Calculated properties

crystal	space group	method	ε2^inter(3 eV)	ε2^inter(5 eV)
ordered YIn0.5Ga1.5	#69	DFT (r2SCAN)	14	8.4